compound	system	functional	remark	XPS chemical shift of Hf 4f7/2 from the substrate component [eV]
surface-hydroxylated m-HfO<sub>2</sub>(-111) (2.3 OH_t and 2.3 OH_br per nm²)	surface Hf atom (bonded to 6 O, and to O of the adsorbate; 1.8 Å below the adsorbate-free surface's top heavy atom; one of 2 alike) beside reacted acetic acid (split into C2H3O2 (on Hf) and H (on O)), coverage 0.76 × 10¹⁴ cm⁻²	HSE06 ΔSCF on r²SCAN+rVV10 geometries	its lab check passed, but had no case like this; other products may be lower; less sure for a transition metal in a compound	0.14